Crystal & Case & Method & Remark & ¹⁷O NMR quadrupolar coupling parameter C_Q [MHz] \\
\hline
low-density a-InGaZnO$_{4}$ (ρ = 5.24 g/cm³) & O atom (bonded to 1 In, 1 Ga and 1 Zn at 1.83 to 2.02 Å), defect-free, quenched sample 2 & HSE06 on r2SCAN geometries & such values missed their lab check; a learned potential made the glass & 5.09 \\